Task: estimate the r2SCAN meta-GGA result for an O vacancy near the SiO2/Si(001) interface (model 2) (0.3 Å into the amorphous SiO2 from interface 1, total charge 0, reaction: Si-Si + H2O → Si-OH + H-Si) (remark: one path at one site in one model; the bonds that change differ from those named; not checked against measurements).
Answer: forward reaction barrier 0.21 eV, backward barrier 1.85 eV and ΔE = E_final − E_initial -1.64 eV